First-principles data

| crystal | symmetry | method | result |
|---|---|---|---|
| Ga$_8$Cu$_3$Ca$_3$ | C2/m | DFT-r2SCAN | resistivity times mean free path along worst axis 24.5 ×10⁻¹⁶ Ω m² |
| Ba4Mg3In2 | C2/m | DFT-r2SCAN | resistivity times mean free path along worst axis 73.2 ×10⁻¹⁶ Ω m²; spin polarisation of current 0.0 % |
| SrAg3In4 | P4/mmm | DFT-r2SCAN | resistivity times mean free path along worst axis 24.0 ×10⁻¹⁶ Ω m² |
| TlPdDy | P$\bar{6}$2m | DFT-r2SCAN | resistivity times mean free path along worst axis 31.6 ×10⁻¹⁶ Ω m² |
| Ir$_{12}$Ba$_7$B$_{12}$ | R$\bar{3}$m | DFT-r2SCAN | resistivity times mean free path along worst axis 62.5 ×10⁻¹⁶ Ω m²; spin polarisation of current -7 % |
| Ca2PdAu3Ga4 | P-4m2 | DFT-r2SCAN | resistivity times mean free path along worst axis 56.6 ×10⁻¹⁶ Ω m² |
| Ga$_3$Mn$_4$Hf$_2$C$_3$ | C2/c | DFT-r2SCAN | resistivity times mean free path along worst axis 32.4 ×10⁻¹⁶ Ω m²; spin polarisation of current 1 % |
| Y5SbTe5 | C2/m | r²SCAN+rVV10 | resistivity times mean free path along worst axis 36.4 ×10⁻¹⁶ Ω m² |